First-principles data

LuBO3 [Cmcm] by PBE0 -> enthalpy of formation -3.09 eV/atom
PdIn [P213] by r²SCAN+rVV10 -> K_0 132 GPa
TlFeF4 [P21/m] by r²SCAN+U, with HSE06's ε∞ -> highest Γ-point phonon frequency including LO–TO splitting 612 1/cm, static birefringence 0.87
molybdenite (MoS2) [P63/mmc] by r²SCAN+D4 -> elastic shear modulus 38 GPa, Young modulus 92 GPa; vs observed: Young's modulus 200 GPa (bulk, approximate)